First-principles data

Task: estimate the r²SCAN result for an O atom (bonded to 3 In and 1 Zn; 3.19 Å from the defect) at an O vacancy with one H 3.7 Å away (charge +1; as H on metal; the missing O was bonded to 3 In and 1 Zn; the metals nearest to the vacant site are Zn at 1.6 Å, In at 2.1 Å, In at 2.6 Å, Zn at 3.0 Å and In at 3.0 Å) in non-crystalline In–Ga–Zn oxide with [In]:[Ga]:[Zn] = 5:1:3 (remark: not checked against measurements; a learned potential made the glass; without the cell's charged background, about 0.2 eV higher per unit of positive charge; with the core hole its sign may differ).
Answer: initial-state O 1s binding-energy shift (relative to its element's mean in the defect-free film) 0.33 eV and initial-state O 1s binding-energy shift (relative to the same atom without the defect) -0.01 eV

Task: estimate the rev-vdW-DF2 result for the splitting of surface-bound Si3H8 into adsorbed SiH3SiHSiH3 and one hydrogen adatom on the silicon-terminated (110) face of Mo3Si precovered with 14.8 fluorine atoms per square nanometer (1.35 nm² cell) (remark: this method missed its lab check on clean surfaces' barriers; the surface itself rearranges; counts from the reactant's rearranged layer; may include a further rebuilding of the surface).
Answer: energy of the transition state relative to the gas-phase reactant 0.65 eV

Task: estimate the r²SCAN result for Na_i at the core of the undissociated screw dislocation in ZnTe in F-43m, No. 216 (Burgers vector 1/2⟨110⟩, line along ⟨110⟩, lowest core structure found, one defect per 17.3 Å of line).
Answer: distance from Na to its nearest atom (in the bulk, charge +1) 2.83 Å and Löwdin charge of Na (in the bulk, charge +1) 0.57 e

Q: What does ωB97M-V/C-PCM//B3LYP-D4 give for H2O2 cleavage of the Si–N bond in Si(NHSiH3)2(OH)–NHSiH3 (Si3N4 cluster model) in aqueous solution, without O–O bond scission (3 further explicit waters, etchant at 1 mol/L, an alternative to the lowest path found, associative path) (remark: this method missed its lab check; ωB97M-V's Si-N barriers are far below those from measured etch rates)?
A: The Gibbs energy barrier at 25 °C (largest rise from the reactants or any minimum reached first) is 98.4 kJ/mol.

Q: What does HSE06 ΔSCF on r²SCAN+rVV10 geometries give for an N atom (in a molecule with no bond to the surface; bonded to 2 C and Si; accepting an H bond from O) of intact adsorbed trimethyl(pyrrolidino)silane on α-Al2O3 (0001) (hydroxylated, bridging OH: 15.3 nm⁻²) (coverage 0.73 per nm²) (remark: not checked against measurements)?
A: The core-level N 1s binding-energy shift (relative to N bonded to 2 C and Si in gaseous SiMe3(NC4H8)) is -0.53 eV.

Task: estimate the HSE result for Be_Zr in ordered Hf0.5Zr0.5O2 in P-1, No. 2 (an ordered alloy) (remark: this charge state isn't settled).
Answer: distance from the Be atom to its nearest neighbour, O (charge +2) 1.57 Å, displacement of the Be atom from the lattice site (charge +2) 1.12 Å, distance from the Be atom to its nearest neighbour, O (charge +1) 1.53 Å, displacement of the Be atom from the lattice site (charge +1) 1.24 Å, distance from the Be atom to its nearest neighbour, O (charge -2) 1.53 Å and displacement of the Be atom from the lattice site (charge -2) 1.05 Å

Q: What does HSE06 on r²SCAN geometries give for a Ga atom (neighbours O at 1.79, 1.81 and 1.90 Å; H at 1.69 Å; nearest metal Ga at 3.11 Å; 1.69 Å from the defect) at an O vacancy holding two H (charge +2; as one H on metal and a hydroxyl; the missing O was bonded to 2 In and 1 Ga; nearest metals Ga at 1.8 Å, In at 2.1 Å, In at 2.5 Å, Ga at 2.9 Å and Zn at 3.1 Å) in non-crystalline In–Ga–Zn oxide with [In]:[Ga]:[Zn] = 2:3:1 (remark: such values missed their lab check; a learned potential made the glass; the sign means little, as η is near 1)?
A: The quadrupole coupling C_Q of ⁷¹Ga is -25.8 MHz and the field-gradient asymmetry η is 0.99.

Q: What does TASK give for interstitial Si near the interface of SiO2 on Si(001) (model 3) (1.0 Å into the amorphous SiO2 from interface 1, bonded to 3 O at charge +2, bonded to 1 H + 3 Si at charge 0) (remark: one site in one model; one charge is only metastable; the defect moves or rebonds away from this site; the same calculation in HSE06 missed its lab check)?
A: The transition level above valence band of Si (+2/+1) is -1.12 eV.